At the HSE06+D3 level, orthorhombic CdAsP [I2₁2₁2₁, orthorhombic] shows an E_f of -0.1 eV per atom. At the HSE06 level, rhombohedral Li₄Hf₃S₈ [R3̄m, rhombohedral] shows a computed band gap of 1.6 eV.